PBEsol gives tetragonal AgCl5K4 in I4, tetragonal a hole effective mass m_h* harmonically averaged over directions of 1.983 m0, an arithmetic mean of the Voigt and Reuss shear moduli of 8.22 GPa, an isotropic Young's modulus in the Voigt–Reuss–Hill (VRH) scheme of 21.69 GPa, an elastic tensor component C11 of 37.97 GPa and an elastic tensor component C12 of 19.13 GPa. HSE06 predicts that Sr6Ga9Al13Zn2 in C222 (far pair) has a near-Fermi-level density of states (DOS, window half-width ≈ 0.4 eV) of 0.199 states/eV per atom. PBEsol+DMFT predicts that a neutral Mn vacancy (4-fold site) in YMn7O12 in Im-3 (40-atom cell) (remark: not the ground state) has a maximum long-time d-shell magnetic moment in the paramagnetic phase of 3.999 μ_B and a largest instantaneous d-shell magnetic moment of 4.076 μ_B. r2SCAN+rVV10+SOC gives the (110) surface of ZrAu2Ga in Fm-3m (11.6 Å film) a near-Fermi-level density of states (DOS, window half-width ≈ 0.2 eV) of 0.503 states/eV per atom. HSE06 predicts that tetragonal Ni3WZn2(110) in P4/mmm, tetragonal (7.5 Å film) has a WF of 4.52 eV. MACE-MPA-0 (machine-learned potential) predicts that a Hf_{La} center (site 2 of 2) in rhombohedral Ir2La6RhRu in R3, rhombohedral (1 in 18) has a substitution energy of 0.46 eV. r2SCAN gives orthorhombic Ga3InP3Sb in Pmm2, orthorhombic an a-axis length of 4.020 Å, a lattice constant b of 8.165 Å and a lattice parameter c of 5.705 Å. MACE-MPA-0+D3(BJ) (machine-learned potential) gives Be2GeSiP4 in I-4 an arithmetic mean of the Voigt and Reuss shear moduli of 54.17 GPa, an isotropic Young's modulus in the Voigt–Reuss–Hill (VRH) scheme of 137.6 GPa, an elastic tensor component C11 of 144.2 GPa, an elastic tensor component C12 of 76.77 GPa, an elastic tensor component C13 of 77.85 GPa and an elastic tensor component C33 of 141.9 GPa. r2SCAN gives Cd substituting for Co in CoNb3S6 in P6322 (1 in 4) an a-axis length of 5.781 Å, a lattice parameter c of 12.12 Å, an average bond length at the dopant site (6 nearest neighbors) of 2.674 Å and a per-atom volume change ΔV/V_0 of 4.692 %. PBEsol gives orthorhombic In3Rh in Pnma, orthorhombic an a-axis length of 7.372 Å, a lattice constant b of 8.314 Å, a lattice parameter c of 5.302 Å, a D_calc of 9.142 g cm⁻³, a mean NN distance of 2.727 Å and an average bond length from In to its 12 closest atoms of 3.120 Å. PBEsol gives a neutral Va_{Pt} center in tetragonal FeIr6Pt in P4/mmm, tetragonal (32-atom cell) (remark: doubtful) a net spin magnetization integrated over the cell of 8.147 μ_B. HSE06+D3(BJ) predicts that Sb2OS2 in P4/nmm has an optical transition energy (median) of 2.053 eV. HSE06 gives Mg5Ga4Al4 in I4/m (remark: doubtful: it includes the strain energy of another functional's geometry) a formation energy of -0.08 eV/atom. PBEsol gives a neutral N_{i} center in orthorhombic AsTe3Y4 in Cmmm, orthorhombic (32-atom cell) a near-Fermi-level density of states (DOS, window half-width ≈ 0.4 eV) of 0.380 states/eV per atom. HSE06 gives Ba2RhAgN in P4/mmm a near-Fermi-level density of states (DOS, window half-width ≈ 0.4 eV) of 0.346 states/eV per atom, an arithmetic mean of the Voigt and Reuss shear moduli of 28.96 GPa, an isotropic Young's modulus in the Voigt–Reuss–Hill (VRH) scheme of 74.54 GPa, an elastic tensor component C11 of 91.31 GPa, an elastic tensor component C12 of 20.89 GPa and an elastic tensor component C13 of 26.57 GPa. PET-MAD-S 1.6 (machine-learned potential) predicts that orthorhombic Ga3HfTl6Zr2 in Fmmm, orthorhombic has a volume of 21.7 A^3/atom. r2SCAN gives monoclinic S5Te2Zn7 in Cm, monoclinic a formation energy of -0.83 eV/atom. r2SCAN+D3(BJ)-ATM predicts that orthorhombic STi3 in Cmcm, orthorhombic has a near-Fermi-level density of states (DOS, window half-width ≈ 0.4 eV) of 0.725 states/eV per atom. PET-OMAD-S (machine-learned potential) predicts that a neutral Si_{C} center (next to 3 Mo and 3 Ti) in hexagonal C2MoSiTi2 in P63mc, hexagonal (48-atom cell, from the pure elements) has a formation enthalpy of 2.95 eV. HSE06 predicts that tetragonal Cr8N(100) in P42/mnm, tetragonal (8.2 Å film) has a calculated bandgap of 0.00 eV. SevenNet-l3i5 (machine-learned potential) predicts that tetragonal BaCo4La2O10Sr in I4/mmm, tetragonal has a volume of 13.5 A^3/atom. SCAN gives tetragonal AlCuPt2 in P4/mmm, tetragonal a near-Fermi-level density of states (DOS, window half-width ≈ 0.4 eV) of 0.208 states/eV per atom. r2SCAN predicts that a neutral Al_{Nb} center (next to 1 C and 3 N) in trigonal AlC2N2Nb3 in P3m1, trigonal (32-atom cell) has a near-Fermi-level density of states (DOS, window half-width ≈ 0.4 eV) of 0.307 states/eV per atom. PBEsol predicts that an In_{Sn} center (site 2 of 4) in monoclinic Ge5SiSn4 in Cm, monoclinic (1 in 12) has a substitution energy of 0.22 eV. LDA predicts that a neutral Va_{Sr} center in tetragonal AlHfIr2Sr in I-4m2, tetragonal (25-atom cell, from the pure elements) (remark: doubtful: it includes the strain energy of another functional's geometry) has a formation enthalpy of 3.87 eV. r2SCAN gives Hf4Ti2PdSb in Pm a transverse elastic wave velocity in the polycrystal of 2.304 km s⁻¹ and an elastic Debye temperature θ_D of 285.2 K. vdW-DF predicts that a neutral N interstitial in ZrTiTe4 in P2/m (48-atom cell) has a near-Fermi-level density of states (DOS, window half-width ≈ 0.4 eV) of 0.386 states/eV per atom. WC predicts that orthorhombic NaPPdS4 in Fmmm, orthorhombic has a calculated maximum bandgap in the neighbourhood of the Fermi energy of 1.004 eV and a calculated ε(lowest unoccupied) − ε(highest occupied) of 1.004 eV. AM05 gives monoclinic Cu2In4Sr3(110) in C2/m, monoclinic (4.3 Å film) (remark: doubtful: it includes the strain energy of another functional's geometry) an E_surf of 0.79 J m-2. r2SCAN predicts that rhombohedral AgAl4Ge2Y(10-10) in R-3m, rhombohedral (6.1 Å film) has a WF of 4.16 eV. PBEsol predicts that orthorhombic ScTi3(001) in Cmcm, orthorhombic (7.0 Å film) has a WF of 4.12 eV. HISS gives monoclinic Ca2Ge3O8(110) in C2/m, monoclinic (5.1 Å film) a calculated minimum direct band gap of 5.844 eV.